According to DFT-r2SCAN, the F₂O₂Rb(100) surface (space group C2/m) (13.3 Å thin film) has a DOS near EF (about ±0.2 eV) of 0.238 states/eV per atom.

According to DFT-r2SCAN, CdGa₃Pd₈ (space group P1) has a DOS near EF (about ±0.4 eV) of 0.295 states/eV per atom and a ΔH_mix relative to Pd₂Cd (C2/m) and Pd₂Ga (C2/m) of -0.343 meV per atom.